First-principles data

| crystal | space group | system | functional | result |
|---|---|---|---|---|
| cubic Tl$_{2}$LiAlH$_{6}$ | Fm-3m | - | DFT-PBEsol | hole mass (harmonic mean over directions) 0.383 m_e; shear modulus (Hill average) 19.00 GPa; Young's modulus (Hill average) 48.99 GPa; elastic constant C11 54.48 GPa; elastic constant C12 30.79 GPa |
| monoclinic Cu$_{2}$SiSe$_{3}$ | P2$_{1}$/c | (001) in-plane biaxial strain of -0.75% | DFT-r2SCAN | hole mass (harmonic mean over directions) 1.073 m_e |